Simulation summary

Formula  Case  Functional  Remark  Result
amorphous In-Ga-Zn oxide (In:Ga:Zn = 5:1:6)  O atom (bonded to 2 In, 1 Ga and 1 Zn at 1.86 to 2.34 Å), defect-free, quenched sample 4  LAK on r²SCAN geometries  such values missed their lab check; a learned potential made the glass  ¹⁷O quadrupolar coupling constant C_Q -2.96 MHz
amorphous In-Ga-Zn oxide (In:Ga:Zn = 2:2:1)  O atom (bonded to 1 In, 2 Ga and 1 Zn; to 1 In and 2 Zn without the defect; 3.46 Å from the defect) at interstitial H (charge -1; as a hydroxyl; nearest metals In at 2.5 Å, Zn at 2.5 Å, In at 2.9 Å, Zn at 3.0 Å and In at 3.2 Å)  r²SCAN  such values missed their lab check; a learned potential made the glass; metals trap two of the electrons, and in HSE06 such forms are almost never as stable as charge +1; includes a lasting rearrangement of the glass  ¹⁷O quadrupolar coupling constant C_Q 3.06 MHz; asymmetry η_Q of the quadrupole coupling tensor 0.84
glassy Ga₂O₃  O atom (bonded to 3 Ga; 3.67 Å from the defect) at an O vacancy holding one H (charge +1; as H on metal; the missing O was bonded to 3 Ga; nearest metals Ga at 1.9 Å, Ga at 2.2 Å, Ga at 2.3 Å, Ga at 3.3 Å and Ga at 3.7 Å)  r²SCAN  such values missed their lab check; a learned potential made the glass  ¹⁷O quadrupolar coupling constant C_Q 5.55 MHz; asymmetry η_Q of the quadrupole coupling tensor 0.59
amorphous InGaZnO4  O atom (of a hydroxyl; neighbours Zn at 2.09 Å (which has 5 O), In at 2.18 Å (6 O), Zn at 2.28 Å (4 O); H at 0.972 Å; 0.97 Å from the defect) at interstitial H (charge -1; as a hydroxyl; nearest metals Zn at 2.6 Å, Zn at 2.7 Å, In at 2.7 Å, Ga at 3.1 Å and Ga at 3.3 Å)  HSE06 on r²SCAN geometries  such values missed their lab check; a learned potential made the glass; metals trap two of the electrons, and in HSE06 such forms are almost never as stable as charge +1; includes a lasting rearrangement of the glass  ¹⁷O quadrupolar coupling constant C_Q -6.04 MHz; asymmetry η_Q of the quadrupole coupling tensor 0.39